| compound | space group | functional | bulk modulus [GPa] |
|---|---|---|---|
| MnRhTe | F-43m | r2SCAN | 115 |
| hexagonal C2InTaV2 | #194 | r2SCAN | 181 |